In2BP3 (Imm2, #44)
functional: HSE06 hybrid DFT
E_form: -0.14 eV/atom

3R-WSe2 (R3m, #160)
functional: HISS
remark: doubtful: it includes the strain energy of another functional's geometry
E − E_2H: 2.12 meV per atom